- alpha-Al2O3 (R-3c), Zn on Al's site, charge +1, spin 1, about C3 symmetry, nucleus: Al with 6 O at 1.84 to 1.96 Å, 1.9 Å from the atom with the most spin, mean of 3 alike: HSE06 hybrid DFT (remark: the isotropic part lacks core polarization) a_iso(²⁷Al) -7.07 MHz, b(²⁷Al) = (A∥ − A_iso)/2 0.30 MHz
- wurtzite aluminium nitride, Ge_N, charge +2, spin 3/2, about C3v symmetry, nucleus: Al with 4 N at 1.85 to 1.94 Å and 1 Al at 2.61 Å, 4.63 Å from the atom with the most spin, mean of 3 alike: PBEsol on HSE06 geometries (remark: the isotropic part lacks core polarization) a_iso(²⁷Al) 4.58 MHz, b(²⁷Al) = (A∥ − A_iso)/2 0.83 MHz